Simulation summary

one extra W atom in 7% F fluorosilicate glass (SiOF) (charge state q = 0, arithmetic mean over cells) was studied in DD-PBE0 on r2SCAN geometries (remark: not checked against measurements; the glass is a bond-switching model; a lower path may be missing; an electronic state is unsure), where its barrier to migrate 10 Å from its lowest site equals 2.99 eV.